compound, system, functional, remark, "EB(O 1s) (adsorbate-free surface E_vac = 0, calibrated to one experimental line) [eV]", oxygen 1s core-electron binding energy shift (ΔCEBE) from the same level in the substrate [eV], initial-state component of the O 1s binding energy shift with respect to the substrate line [eV], core-hole screening contribution to the O 1s BE shift relative to the substrate signal [eV]
(101) surface of α-cristobalite SiO2 with a single-silanol density of 4.9 nm⁻², "surface O atom (bonded to Si, and to In of the adsorbate; 0.5 Å below the adsorbate-free surface's top heavy atom) beside the adsorbed product of the step In-O-H* + Hf(NMe2)4 → In-O-Hf(NMe2)3* + HNMe2 (earlier: InMe3 binds at O-H and loses Me as CH4, then H2O replaces the grafted group's Me with OH, releasing CH4 (twice)), surface coverage 0.61 nm⁻²", r2SCAN ΔSCF on r2SCAN+rVV10 geometries, "its lab check passed, but had no case like this; the product may have lower forms", 536.33, -1.64, -0.96, -0.68